First-principles data

r²SCAN+U predicts that the mercury iron plutonium oxide HgFePuO6 [No. 163] has a VB effective density of states at 300 K of 1e+21 cm^-3, a VB1–VB2 splitting in the spin channel of the VBM of 0.00 eV and an energy distance to the opposite-spin VBM of 0.13 eV.